In experiments on AlN (F-43m), the band gap is 5.34 eV (zincblende).
Task: estimate the GW (G0W0@r²SCAN) result for cubic aluminum nitride in No. 216.
Answer: calculated energy band gap 5.1 eV

Task: estimate the HSE06 result for tetragonal CaMg2Pt2 in No. 139.
Answer: V/N 21 Å3/atom